Computed values

compound; method; remark; nearest surface Si distance from adsorbate N [angstrom]; nearest surface Si distance from adsorbate C [angstrom]; nearest surface Ni distance from adsorbate Si [angstrom]; shortest adsorbate-surface Si-Si bond length [angstrom]; longest C-N bond length in the adsorbate [angstrom]; d(C–C) in the adsorbate [angstrom]
cyclo[C(CH₃)(NCH₃)N(CH₃)Si] adsorbed on Ni/Si-terminated NiSi(010) (axes b < a < c); rev-vdW-DF2; "a bond is so stretched that an adsorbate may be little more than its pieces; some starts fell apart, so it may be short-lived"; 1.76; 2.06; 2.24; 2.31; 1.49; 1.53